First-principles data

r²SCAN+rVV10 run on TaV (Pm-3m) finished: ρ_calc = 12.13 g/cc, formation energy ΔEcp relative to the most competing phases = 101 meV atom⁻¹, atomisation energy per atom = 6.64 eV/atom, N(EF) = 1.41 per eV per atom
r²SCAN+rVV10 with HSE06 band edges run on R-3m PdCoO2(01-12) on Pnnm OsAs2(001) (remark: this method failed a lab check: a barrier's change between two metals on one substrate) finished: electron barrier height = 0.880 eV, hole barrier height = 0.374 eV
r²SCAN+rVV10 run on rhombohedral KLuS2(0001) on a trigonal CaMg2N2(0001) substrate finished: separation work = 0.173 J m⁻², shortest interatomic distance across the interface = 3.01 angstrom, interfacial dipole energy = -0.785 eV
r²SCAN+rVV10 run on full-Heusler Co2FeAl(111) on a B1 LaBi(100) substrate finished: separation work = 2.13 J m⁻², shortest interatomic distance across the interface = 2.65 angstrom, contact potential Vc = 0.119 eV
r²SCAN+rVV10 run on fcc Cu(110) on a monoclinic Lu2WO6(100) substrate, lattice match 3 finished: shortest interatomic distance across the interface = 1.91 angstrom, interfacial dipole energy = 0.535 eV
r²SCAN+rVV10 run on R32 Ni3S2(10-11) on Pm-3m Ti3InN(100) finished: separation work = 3.06 J m⁻², shortest interatomic distance across the interface = 1.89 angstrom, contact potential Vc = 1.02 eV
r²SCAN+rVV10 run on Ru(0001) on ZnO(11−20) (wurtzite structure) (remark: this method failed a lab check: a work of adhesion's change between two substrates) finished: ideal work of separation (W_sep) = 1.85 J m⁻², metal–substrate work of adhesion Wa (not exceeding 2σ_metal) = 1.85 J m⁻², wetting angle = 116 degrees
HSE06 with r²SCAN's spin-orbit shift run on monolayer BiTeI stacked on monolayer BiClTe finished: calculated bandgap of BiClTe = 1.54 eV, calculated bandgap of BiTeI = 1.17 eV